Simulation summary

We ran LAK ΔSCF on r2SCAN geometries on the nearest metal to an H on metal at interstitial H (charge -1) in amorphous In-Ga-Zn oxide (In:Ga:Zn = 5:1:6) (remark: not checked against measurements; a learned potential made the glass; some sites include a lasting rearrangement of the glass; most sites probably have a lower form) and found that its 1σ of the In 3d CLS (N = 9 sites with In as that atom) is 0.21 eV and its 1σ of the Zn 2p CLS (N = 18 sites with Zn as that atom) is 0.25 eV.